Simulation summary

Within PBEsol, Ga2AgCuSe4 in I-4 is found to have a Hill-averaged shear modulus GH of 24.04 GPa, an aggregate Young's modulus Y (VRH) of 64.23 GPa, an energy of mixing ΔE_mix (reference states: CuGaSe2 and AgGaSe2, both in space group I-42d) of 7.825 meV per atom, a VRH Poisson's ratio of 0.336, a longitudinal wave velocity of the polycrystalline aggregate of 4.139 km s⁻¹ and a shear sound speed (polycrystalline) of 2.057 km s⁻¹.
La3SmN4 in Pm-3m was studied in MACE-MPA-0 (machine-learned potential), where its Hill-averaged shear modulus GH equals 71.90 GPa, its aggregate Young's modulus Y (VRH) equals 182.5 GPa, its maximum zone-centre phonon frequency ω_max of the modelled cell equals 280.7 1/cm, its VRH Poisson's ratio equals 0.269, its longitudinal wave velocity of the polycrystalline aggregate equals 5.638 km s⁻¹ and its shear sound speed (polycrystalline) equals 3.171 km s⁻¹.
Mo5W4 in I4/mmm was studied in PET-OMAD-S (machine-learned potential), where its Hill-averaged shear modulus GH equals 105.9 GPa, its aggregate Young's modulus Y (VRH) equals 281.8 GPa, its elastic constant C11 equals 436.7 GPa, its elastic constant C12 equals 196.0 GPa, its elastic constant C13 equals 196.2 GPa and its elastic constant C33 equals 438.4 GPa.
ordered Mg0.5Cd0.25Zn0.25O in P3m1 was studied in MACE-MPA-0 (machine-learned potential), where its Hill-averaged shear modulus GH equals 32.39 GPa, its aggregate Young's modulus Y (VRH) equals 88.21 GPa, its elastic constant C11 equals 150.2 GPa, its elastic constant C12 equals 81.18 GPa, its elastic constant C13 equals 82.49 GPa and its elastic constant C33 equals 165.7 GPa.
Within MACE-MPA-0 (machine-learned potential), AuPd3Fe in C2/c is found to have a Hill-averaged shear modulus GH of 50.69 GPa, an aggregate Young's modulus Y (VRH) of 137.5 GPa, a VRH Poisson's ratio of 0.356, a longitudinal wave velocity of the polycrystalline aggregate of 4.286 km s⁻¹, a shear sound speed (polycrystalline) of 2.027 km s⁻¹ and a Debye temperature from elastic wave velocities of 272.9 K.
Within MACE-MPA-0 (machine-learned potential), Al3Co2Ti in P4/mmm is found to have a Hill-averaged shear modulus GH of 93.13 GPa, an aggregate Young's modulus Y (VRH) of 236.2 GPa, an elastic constant C11 of 257.0 GPa, an elastic constant C12 of 116.0 GPa, an elastic constant C13 of 135.9 GPa and an elastic constant C33 of 237.5 GPa.
Within MACE-MPA-0 (machine-learned potential), CuAuNi2 in I-4m2 is found to have a Hill-averaged shear modulus GH of 55.56 GPa, an aggregate Young's modulus Y (VRH) of 148.8 GPa, an elastic constant C11 of 188.4 GPa, an elastic constant C12 of 136.4 GPa, an elastic constant C13 of 133.4 GPa and an elastic constant C33 of 204.5 GPa.
Sr2CuGa in R3m was studied in PET-MAD-S 1.6 (machine-learned potential), where its Hill-averaged shear modulus GH equals 14.91 GPa, its aggregate Young's modulus Y (VRH) equals 38.01 GPa, its elastic constant C11 equals 50.78 GPa, its elastic constant C12 equals 20.11 GPa, its elastic constant C13 equals 15.97 GPa and its elastic constant C33 equals 47.55 GPa.
Within HSE06, InAgMgCaSe4 in I-4 is found to have a Hill-averaged shear modulus GH of 10.76 GPa, an aggregate Young's modulus Y (VRH) of 29.76 GPa, an energy of mixing ΔE_mix (reference states: Mg2AgInSe4 and Ca2AgInSe4, both in space group I-42m) of -1.967 meV per atom, a VRH Poisson's ratio of 0.383, a longitudinal wave velocity of the polycrystalline aggregate of 3.653 km s⁻¹ and a shear sound speed (polycrystalline) of 1.591 km s⁻¹.
Within MACE-MPA-0 (machine-learned potential), RbNaCuP in P21/m is found to have a Hill-averaged shear modulus GH of 9.94 GPa, an aggregate Young's modulus Y (VRH) of 25.28 GPa, a maximum zone-centre phonon frequency ω_max of the modelled cell of 341.5 1/cm, a VRH Poisson's ratio of 0.272, a longitudinal wave velocity of the polycrystalline aggregate of 3.187 km s⁻¹ and a shear sound speed (polycrystalline) of 1.784 km s⁻¹.
TaPd3 in P63/mmc was studied in PET-OMat-S (machine-learned potential), where its Hill-averaged shear modulus GH equals 83.97 GPa, its aggregate Young's modulus Y (VRH) equals 222.3 GPa, its elastic constant C11 equals 356.2 GPa, its elastic constant C12 equals 159.9 GPa, its elastic constant C13 equals 128.6 GPa and its elastic constant C33 equals 348.9 GPa.
BaCaZnAs2 in Cmc21 was studied in PET-MAD-S 1.6 (machine-learned potential), where its Hill-averaged shear modulus GH equals 30.45 GPa, its aggregate Young's modulus Y (VRH) equals 75.02 GPa, its VRH Poisson's ratio equals 0.232, its longitudinal wave velocity of the polycrystalline aggregate equals 4.219 km s⁻¹, its shear sound speed (polycrystalline) equals 2.493 km s⁻¹ and its Debye temperature from elastic wave velocities equals 275.4 K.
Within MEAM (force field), Ni2Mn in I41/amd is found to have a Hill-averaged shear modulus GH of 65.87 GPa, an aggregate Young's modulus Y (VRH) of 175.0 GPa, an elastic constant C11 of 230.4 GPa, an elastic constant C12 of 141.2 GPa, an elastic constant C13 of 139.5 GPa and an elastic constant C33 of 229.0 GPa.
Within PET-OMat-S+D3(BJ) (machine-learned potential), RuFe5Ti3SiGe2 in Cm is found to have a Hill-averaged shear modulus GH of 140.8 GPa, an aggregate Young's modulus Y (VRH) of 351.2 GPa, a maximum zone-centre phonon frequency ω_max of the modelled cell of 387.5 1/cm, an energy of mixing ΔE_mix (reference states: Ti3Fe5RuSi3 and Ti3Fe5RuGe3, both in space group Imm2) of 2.154 meV per atom, a VRH Poisson's ratio of 0.247 and a longitudinal wave velocity of the polycrystalline aggregate of 7.176 km s⁻¹.
Within MEAM (force field), Pd4Fe in I4/m is found to have a Hill-averaged shear modulus GH of 45.38 GPa, an aggregate Young's modulus Y (VRH) of 125.4 GPa, an elastic constant C11 of 223.0 GPa, an elastic constant C12 of 143.2 GPa, an elastic constant C13 of 161.2 GPa and an elastic constant C33 of 213.5 GPa.
Within MACE-MPA-0 (machine-learned potential), Zr3TiAs4 in P3m1 is found to have a Hill-averaged shear modulus GH of 78.76 GPa, an aggregate Young's modulus Y (VRH) of 192.5 GPa, an elastic constant C11 of 192.7 GPa, an elastic constant C12 of 54.42 GPa, an elastic constant C13 of 87.49 GPa and an elastic constant C33 of 200.7 GPa.
ZnAg2Ca3 in P4/mmm was studied in MACE-MPA-0 (machine-learned potential), where its Hill-averaged shear modulus GH equals 18.98 GPa, its aggregate Young's modulus Y (VRH) equals 47.37 GPa, its elastic constant C11 equals 52.42 GPa, its elastic constant C12 equals 20.37 GPa, its elastic constant C13 equals 21.17 GPa and its elastic constant C33 equals 51.97 GPa.
Al3Cu3Ni2 in P-62m was studied in EAM (force field), where its Hill-averaged shear modulus GH equals 16.98 GPa, its aggregate Young's modulus Y (VRH) equals 47.89 GPa, its elastic constant C11 equals 99.30 GPa, its elastic constant C12 equals 88.04 GPa, its elastic constant C13 equals 73.51 GPa and its elastic constant C33 equals 133.2 GPa.
Within r2SCAN, ordered Sr0.5Ca0.5MoO4 in I-4 is found to have a Hill-averaged shear modulus GH of 37.82 GPa, an aggregate Young's modulus Y (VRH) of 97.77 GPa, an energy of mixing ΔE_mix (reference states: SrMoO4 and CaMoO4, both in space group I41/a) of 7.845 meV per atom, a VRH Poisson's ratio of 0.293, a longitudinal wave velocity of the polycrystalline aggregate of 5.371 km s⁻¹ and a shear sound speed (polycrystalline) of 2.908 km s⁻¹.
SnGa5Fe10 in Immm was studied in SevenNet-l3i5 (machine-learned potential), where its Hill-averaged shear modulus GH equals 32.03 GPa, its aggregate Young's modulus Y (VRH) equals 88.90 GPa, its maximum zone-centre phonon frequency ω_max of the modelled cell equals 247.3 1/cm, its VRH Poisson's ratio equals 0.388, its longitudinal wave velocity of the polycrystalline aggregate equals 4.619 km s⁻¹ and its shear sound speed (polycrystalline) equals 1.979 km s⁻¹.
Within SevenNet-l3i5 (machine-learned potential), Mg4HfZrFe2Rh8 in I4/mmm is found to have a Hill-averaged shear modulus GH of 44.06 GPa, an aggregate Young's modulus Y (VRH) of 119.9 GPa, a maximum zone-centre phonon frequency ω_max of the modelled cell of 340.0 1/cm, an energy of mixing ΔE_mix (reference states: Mg2ZrFeRh4 and Mg2HfFeRh4, both in space group P4/mmm) of 0.448 meV per atom, a VRH Poisson's ratio of 0.361 and a longitudinal wave velocity of the polycrystalline aggregate of 4.813 km s⁻¹.
ordered Cd0.25Zn0.75Se in I-42m was studied in Stillinger-Weber (force field), where its Hill-averaged shear modulus GH equals 29.51 GPa, its aggregate Young's modulus Y (VRH) equals 76.72 GPa, its elastic constant C11 equals 97.83 GPa, its elastic constant C12 equals 50.00 GPa, its elastic constant C13 equals 46.51 GPa and its elastic constant C33 equals 93.72 GPa.
Within MACE-MPA-0 (machine-learned potential), Sr2Ca2In2N in I41/amd is found to have a Hill-averaged shear modulus GH of 26.17 GPa, an aggregate Young's modulus Y (VRH) of 64.16 GPa, an elastic constant C11 of 79.00 GPa, an elastic constant C12 of 13.86 GPa, an elastic constant C13 of 27.77 GPa and an elastic constant C33 of 55.51 GPa.
Sr2SCl2 in C2/m was studied in vdW-DF-C09, where its Hill-averaged shear modulus GH equals 14.52 GPa, its aggregate Young's modulus Y (VRH) equals 37.12 GPa, its elastic constant C11 equals 63.47 GPa, its elastic constant C12 equals 19.68 GPa, its elastic constant C13 equals 17.81 GPa and its elastic constant C33 equals 30.32 GPa.
Within MACE-MPA-0 (machine-learned potential), thortveitite-type In2Si2O7 is found to have a Hill-averaged shear modulus GH of 60.15 GPa, an aggregate Young's modulus Y (VRH) of 158.2 GPa, a VRH Poisson's ratio of 0.315, a longitudinal wave velocity of the polycrystalline aggregate of 6.793 km s⁻¹, a shear sound speed (polycrystalline) of 3.530 km s⁻¹ and a Debye temperature from elastic wave velocities of 507.6 K.
Co2Cu5Al in Pmm2 was studied in EAM (force field), where its Hill-averaged shear modulus GH equals 37.32 GPa, its aggregate Young's modulus Y (VRH) equals 99.42 GPa, its VRH Poisson's ratio equals 0.332, its longitudinal wave velocity of the polycrystalline aggregate equals 4.348 km s⁻¹, its shear sound speed (polycrystalline) equals 2.181 km s⁻¹ and its Debye temperature from elastic wave velocities equals 316.0 K.
Lu2BaO4 in Fd-3m was studied in SevenNet-0 (machine-learned potential), where its Hill-averaged shear modulus GH equals 30.17 GPa, its aggregate Young's modulus Y (VRH) equals 82.99 GPa, its elastic constant C11 equals 129.9 GPa, its elastic constant C12 equals 101.3 GPa, its elastic constant C44 equals 49.51 GPa and its VRH Poisson's ratio equals 0.375.
Within PBEsol+U, ZnV2O6 in Amm2 is found to have a Hill-averaged shear modulus GH of 16.70 GPa, an aggregate Young's modulus Y (VRH) of 46.64 GPa, a VRH Poisson's ratio of 0.397, a longitudinal wave velocity of the polycrystalline aggregate of 5.496 km s⁻¹ and a shear sound speed (polycrystalline) of 2.275 km s⁻¹.
SnCu2Sr in R-3m was studied in PET-MAD-S 1.6 (machine-learned potential), where its Hill-averaged shear modulus GH equals 26.61 GPa, its aggregate Young's modulus Y (VRH) equals 69.08 GPa, its elastic constant C11 equals 129.3 GPa, its elastic constant C12 equals 57.47 GPa, its elastic constant C13 equals 21.23 GPa and its elastic constant C33 equals 81.38 GPa.
Within PET-OMat-S (machine-learned potential), MgSc2In in Pmmm is found to have a Hill-averaged shear modulus GH of 26.35 GPa, an aggregate Young's modulus Y (VRH) of 68.46 GPa, a VRH Poisson's ratio of 0.299, a longitudinal wave velocity of the polycrystalline aggregate of 4.699 km s⁻¹, a shear sound speed (polycrystalline) of 2.516 km s⁻¹ and a Debye temperature from elastic wave velocities of 294.9 K.
In3Sc6Cd2Mg in C2/m was studied in PET-MAD-S 1.6 (machine-learned potential), where its Hill-averaged shear modulus GH equals 32.68 GPa, its aggregate Young's modulus Y (VRH) equals 83.44 GPa, its maximum zone-centre phonon frequency ω_max of the modelled cell equals 288.3 1/cm, its VRH Poisson's ratio equals 0.277, its longitudinal wave velocity of the polycrystalline aggregate equals 4.433 km s⁻¹ and its shear sound speed (polycrystalline) equals 2.464 km s⁻¹.
Within r²SCAN+D3(BJ), AlTe in C2/m is found to have a Hill-averaged shear modulus GH of 15.52 GPa, an aggregate Young's modulus Y (VRH) of 38.43 GPa and a VRH Poisson's ratio of 0.238.